{"formula": "Ti₅Ge₃", "sg": "P6₃/mcm", "case": "Ta on the Ge site, 1 in 12", "xc": "r2SCAN meta-GGA", "average DOS within approximately ±0.4 eV of the Fermi level [states/eV per atom]": 0.753}